Pd5ScI2 (space group I4/mmm, #139), 2D form, 2 ML
functional: PBE+D3(BJ)
density of states within about 0.2 eV of the Fermi energy: 0.494 states/eV per atom

CdO, thin (001)-oriented layer, roughly 12 angstroms thick
functional: PBE+D3
remark: doubtful
density of states within about 0.2 eV of the Fermi energy: 0.053 states/eV per atom